Calculated properties

Task: estimate the HSE06 on r2SCAN geometries result for the (110) APB in boron arsenide in #216 (offset in-plane from the ideal structure, free-electron density ne = 10×10²⁰/cm³) (remark: not checked against measurements; the cell has little or no gap).
Answer: fault energy per unit area 251 mJ/m²

Task: estimate the r2SCAN with a full core hole result for an O atom (neighbours Zn at 1.86 Å (which has 3 O), In at 2.17 Å (5 O), In at 2.21 Å (5 O), Zn at 2.35 Å (5 O)) in amorphous multicomponent oxide with In, Ga and Zn cations in a mole ratio of 3:1:2 (pristine, quenched model 3, 1 eV broadening, energies calibrated against the measured ZnO peak) (remark: not checked against measurements; a learned potential made the glass).
Answer: oxygen K-edge photoabsorption cross section at peak 1 of 3 1.14 Mb, oxygen K-edge photoabsorption cross section at peak 2 of 3 0.67 Mb and oxygen K-edge X-ray absorption cross section at peak 3 of 3 0.72 Mb